a-SiO2 (4.1 OH/nm²), band of the antisymmetric Si-O stretch of O bonded to Mo and Si (one mode per cell) at the reacting site after the step O-H* + (O)2MoCl3* → (O)3MoCl2* + HCl (earlier: MoCl5 binds at O-H and loses Cl as HCl, then the grafted group loses Cl as HCl to another O-H), computational cell 1.5 nm² in area / r2SCAN+rVV10 (remark: such values missed their lab check in r2SCAN+rVV10; one small patch, and a learned potential made the glass; the product may have lower forms) / harmonic vibrational wavenumber ν̃: 815 cm⁻¹ / harmonic wavenumber ν̃ of the deuterated analogue (D instead of H): 829 cm⁻¹